SnSi4C5 (space group Cm), nitrogen substitutional on carbon (site 3 of 5), site fraction 1/15; PBEsol; unit-cell parameter a 10.49 Å; lattice constant b 3.148 Å; lattice parameter c 7.771 Å; doped-site bond distance d_avg, averaged over the 2 nearest neighbours 1.829 Å; relative change in mean atomic volume -0.727 %
2H-tungsten diselenide, bismuth substitutional on tungsten, site fraction 1/8; PBE+D3(BJ); unit-cell parameter a 3.379 Å; lattice parameter c 12.64 Å; doped-site bond distance d_avg, averaged over the 6 nearest neighbours 2.754 Å; relative change in mean atomic volume 5.099 %
GaAl5N3As3 (space group P3m1), tellurium substitutional on arsenic (next to 4 Al), site fraction 1/12; r2SCAN; unit-cell parameter a 3.588 Å; lattice parameter c 17.45 Å; doped-site bond distance d_avg, averaged over the 4 nearest neighbours 2.590 Å; relative change in mean atomic volume 1.724 %
Ti4HfCN4 (space group R3m); PBE; unit-cell parameter a 3.072 Å; lattice parameter c 37.35 Å
Ta3CN2 (space group Amm2); PBE; unit-cell parameter a 2.937 Å; lattice constant b 9.232 Å; lattice parameter c 5.220 Å; D_calc 13.68 g cm⁻³; mean nearest-neighbour distance 2.103 Å; minimum interatomic distance 2.049 Å
Sn2GeSiO8 (space group Imm2), Sb substituting for Sn (site 1 of 2), 1 in 8; PBEsol; unit-cell parameter a 6.445 Å; lattice constant b 6.505 Å; lattice parameter c 6.022 Å; doped-site bond distance d_avg, averaged over the 6 nearest neighbours 2.010 Å; relative change in mean atomic volume 1.059 %
SiGe (space group P63mc), aluminum substitutional on silicon (site 2 of 2), site fraction 1/16; r2SCAN; unit-cell parameter a 3.922 Å; lattice parameter c 12.92 Å; doped-site bond distance d_avg, averaged over the 4 nearest neighbours 2.429 Å; relative change in mean atomic volume 0.793 %
Sb2Te2Se, 2D sheet; PBE; unit-cell parameter a 4.228 Å; lattice constant b 7.334 Å; mean nearest-neighbour distance 2.971 Å; thickness between the outermost atoms 7.281 Å; average distance between Sb and its 6 nearest neighbours 3.053 Å
SnSi3 (space group P-3m1), Ge substituting for Si (next to 4 Si), 1 in 24; PBEsol; unit-cell parameter a 4.022 Å; lattice parameter c 13.33 Å; doped-site bond distance d_avg, averaged over the 4 nearest neighbours 2.451 Å; relative change in mean atomic volume 0.430 %
Ge5Si9 (space group Imm2); PBEsol; unit-cell parameter a 3.902 Å; lattice constant b 3.903 Å; lattice parameter c 38.50 Å
Li2ZrTeO6 (space group R3), magnesium substitutional on lithium (site 1 of 2), site fraction 1/8; r2SCAN; unit-cell parameter a 5.185 Å; lattice parameter c 14.01 Å; doped-site bond distance d_avg, averaged over the 3 nearest neighbours 2.027 Å; relative change in mean atomic volume 1.767 %
B2AlP2As (space group P3m1); PBE; unit-cell parameter a 3.484 Å; lattice parameter c 8.768 Å; D_calc 3.341 g cm⁻³; mean nearest-neighbour distance 2.044 Å; minimum interatomic distance 1.959 Å
NaSc2AgO4 (space group C2/m); PBEsol; unit-cell parameter a 11.35 Å; lattice constant b 3.184 Å; lattice parameter c 5.487 Å; D_calc 4.926 g cm⁻³; mean nearest-neighbour distance 2.162 Å; interaxial angle β in the conventional cell 104.4 degrees
lithium vanadium oxyfluoride, (100) slab, slab thickness of about 9 Å, surface indexed in the ordered cell; PBEsol; unit-cell parameter a 2.760 Å; lattice constant b 8.182 Å; mean nearest-neighbour distance 1.910 Å; thickness between the outermost atoms 7.551 Å
Ga2TeSe (space group P3m1); PBE+D3(BJ); unit-cell parameter a 3.938 Å; lattice parameter c 16.16 Å
Ca2WMoO8 (space group I-4); PBE; unit-cell parameter a 5.292 Å; lattice parameter c 11.53 Å; D_calc 5.016 g cm⁻³; mean nearest-neighbour distance 1.909 Å; average distance between Ca and its 8 nearest neighbours 2.486 Å
NbMoN2 (space group Pmm2), antimony substitutional on molybdenum, 12.5% Sb-doped; PBEsol; unit-cell parameter a 2.872 Å; lattice constant b 2.912 Å; lattice parameter c 5.033 Å; doped-site bond distance d_avg, averaged over the 6 nearest neighbours 2.354 Å; relative change in mean atomic volume 2.558 %
In6PAs3Sb2 (space group P3m1), Hg substituting for In (site 1 of 6), 4.17% Hg; PBE; unit-cell parameter a 4.055 Å; lattice parameter c 21.10 Å; doped-site bond distance d_avg, averaged over the 6 nearest neighbours 2.950 Å; relative change in mean atomic volume -0.220 %
zinc-blende GaP (space group F-43m), Si substituting for P, 1 in 16; PBEsol; unit-cell parameter a 5.444 Å; doped-site bond distance d_avg, averaged over the 4 nearest neighbours 2.363 Å; relative change in mean atomic volume 0.494 %
BaMg2Al2 (space group Cm), gallium substitutional on aluminum (next to 3 Al and 3 Mg), site fraction 1/12; PBE; unit-cell parameter a 13.62 Å; lattice constant b 4.472 Å; lattice parameter c 10.28 Å; doped-site bond distance d_avg, averaged over the 6 nearest neighbours 2.816 Å; relative change in mean atomic volume -0.342 %
Fe3CoNi8 (space group Pmmm), aluminum substitutional on nickel (site 2 of 5), 12.5% Al-doped; PBEsol; unit-cell parameter a 3.521 Å; lattice constant b 3.568 Å; lattice parameter c 10.33 Å; doped-site bond distance d_avg, averaged over the 12 nearest neighbours 2.500 Å; relative change in mean atomic volume 2.312 %
In3GaN4 (space group Pm); PBEsol; unit-cell parameter a 5.588 Å; lattice constant b 3.439 Å; lattice parameter c 5.991 Å; D_calc 6.782 g cm⁻³; mean nearest-neighbour distance 2.049 Å; average distance between In and its 4 nearest neighbours 2.148 Å
hafnium orthosilicate (space group I41/amd); PBEsol; unit-cell parameter a 6.561 Å; lattice parameter c 5.961 Å; D_calc 7.003 g cm⁻³; mean nearest-neighbour distance 1.710 Å; minimum interatomic distance 1.632 Å [measured: a = 6.573, c = 5.964 Å (hafnon), density = 6.97 g/cm³ (zircon type (hafnon), synthetic)]
nickel arsenide, (11-20) slab, thickness ≈ 7 Å; PBEsol; unit-cell parameter a 4.951 Å; lattice constant b 6.236 Å; mean nearest-neighbour distance 2.327 Å; thickness between the outermost atoms 5.506 Å